Task: estimate the PBE result for rhombohedral lanthanum magnesium nickel oxide La2MgNiO6 in R-3.
Answer: theoretical density 6.47 g/cm3, decomposition energy (negative if stable) -44 meV/atom and cohesive energy of the solid 5.86 eV atom⁻¹

Task: estimate the r²SCAN+U result for orthorhombic F3Mn2O in Imma.
Answer: calculated min. direct gap 0.34 eV

Q: What does r2SCAN give for MgAgAs-type ErPtSb (remark: 4f moments left out)?
A: The net spin moment is 0.00 μB per atom.

Task: estimate the r2SCAN result for CsLaCd3Te5 in R3m.
Answer: theoretical density 5.36 g/cm3, decomposition energy (negative if stable) 32 meV/atom and cohesive energy of the solid 2.95 eV atom⁻¹

Task: estimate the vdW-DF3-opt2 result for monoclinic BiClHgS2 in P2_1/m.
Answer: theoretical density 6.56 g/cm3

Q: What does r2SCAN give for SrCaMnSb2 in Pna21?
A: The net spin moment is 0.00 μB per atom.

As measured, GeO2 (P3121) has a band gap of 6.6 eV (hexagonal, quartz type).
Q: What does RPBE give for alpha-quartz germanium oxide in P3_121 (compare: structure)?
A: The RPBE band gap is 3.17 eV.

Task: estimate the r2SCAN result for tetragonal yttrium tin phosphide YSnP2 in P4/nmm.
Answer: volume per atom 22.9 Å³ per atom

Task: estimate the PBE result for tetragonal ordered MgIn2.5Ga0.5 in P4mm.
Answer: volume per atom 24.6 Å³ per atom

Q: What does evGW0 from r²SCAN give for monoclinic calcium vanadium nitride Ca2VN3 in C2/c?
A: The smallest direct gap from eigenvalue self-consistent GW0 is 3.27 eV.

Q: What does r2SCAN give for CsPd3Bi5 in P6/mmm?
A: The net spin moment is 0.00 μB per atom.

Task: estimate the DD-r²SCANH with spin-orbit coupling result for SrCu2S2 in P-3m1.
Answer: DD-r²SCANH Eg(min. direct) − Eg(fundamental) 0.00 eV

Task: estimate the r2SCAN result for hexagonal intermetallic Eu2Rh3Ir in P6_3/mmc.
Answer: volume per atom 18.2 Å³ per atom

Q: What does PBE give for monoclinic lead aluminate (PbAl2O4) in Cm?
A: The formation energy per atom is -2.43 eV atom⁻¹.

Task: estimate the rev-vdW-DF2 result for CuTaS3 in Cmcm.
Answer: formation energy per atom -0.70 eV atom⁻¹

Q: What does HSE06 give for rhombohedral LaO6Pb2Sb in R3?
A: The formation energy per atom is -1.80 eV atom⁻¹.